First-principles data

| formula | system | method | nearest surface Zn distance from adsorbate Cl [Å] | longest molybdenum-carbon bond length in the adsorbate [Å] | longest intra-adsorbate C-C bond length [Å] | d(Mo–Cl) in the adsorbate [Å] |
|---|---|---|---|---|---|---|
| MoCp2Cl2 adsorbed on Mo(110) precovered with 14.3 Zn per nm² | supercell area of 1.75 nm² | rev-vdW-DF2 | 2.46 | 2.41 | 1.44 | 2.53 |